1. Sr2Ni6Sn (space group No. 12), uniaxial [100] strain of -1%: GGA-PBEsol electronic DOS in a window of about ±0.2 eV centered on the Fermi energy 0.859 states/eV per atom, strain-induced change in total energy 0.335 meV/atom, uniaxial stress (tension positive) -0.751 GPa
2. Pd5Mn (space group No. 65): GGA-PBEsol electronic DOS in a window of about ±0.2 eV centered on the Fermi energy 1.149 states/eV per atom, spin polarization P close to the Fermi level 12.25 %, highest spin moment of any atom 3.822 μ_B